With SevenNet-l3i5 (machine-learned potential), we obtain for PtNiSi (space group P63/mmc) an E_form of -0.5 eV atom⁻¹. With LDA, we obtain for CoGe (space group P63/mmc) a mean density of states in a window of roughly ±0.2 eV centred on EF of 0.892 states/eV per atom and a relative energy vs. the P213 polymorph of 515.2 meV per atom. With r2SCAN+rVV10, we obtain for In4S3Se3 (space group P2/m) an E_form of -0.7 eV atom⁻¹. Calculations on IrCo3 (space group Pm-3m) with PBEsol yield a mean density of states in a window of roughly ±0.2 eV centred on EF of 1.431 states/eV per atom. Calculations on Sr2RuTaO6 (space group P4/mmm) with AM05 yield a magnetic moment of 0.1 μB/atom. Calculations on Mn6FeNi (space group Pm-3) with SevenNet-l3i5 (machine-learned potential) yield a shear modulus (VRH average) of 84.71 GPa, a modulus of elasticity (Hill average) of 224.6 GPa, an elastic stiffness constant C11 of 367.9 GPa, an elastic stiffness constant C12 of 138.6 GPa, an elastic stiffness constant C44 of 69.06 GPa and a Poisson's ratio (Voigt–Reuss–Hill average) of 0.326. Calculations on AlGa2P3 (space group Cc) with LDA (remark: without LO-TO splitting) yield a highest optical phonon frequency at Γ of 444 cm-1. Calculations on In2GaTe3 (space group Immm) with r²SCAN yield a unit cell dimension a of 4.308 Å, a b-axis lattice constant of 6.203 Å, a unit-cell edge length c of 12.91 Å, a crystal density of 6.569 g/cc and a mean nearest-neighbour (NN) spacing of 3.036 Å.